Crystal, Space group, Case, Theory, Volume per atom [Å³ per atom]
AsBa3O8P, "R3m, no. 160", "ε_[0001] = +1.5%, uniaxial", DFT (r2SCAN), 15